First-principles data

crystal  space group  functional  remark  ε(0)
AlInP2  Cm, No. 8  DFT (PBEsol)  -  12.1
YAgSe2  P-3m1  DFT (PBEsol)  doubtful  23.9
cubic CdRbF3  -  DFT (PBEsol)  -  17.2
BeCd2HgTe4  I-42m  DFT (PBEsol)  doubtful  14.0